DFT results

vdW-DF2 predicts that 211 MAX phase Ta<sub>2</sub>AlC (remark: the same as without the splitting, since it is a metal in vdW-DF2) has a highest vibrational frequency at Γ including longitudinal-transverse optical splitting of 603 cm-1.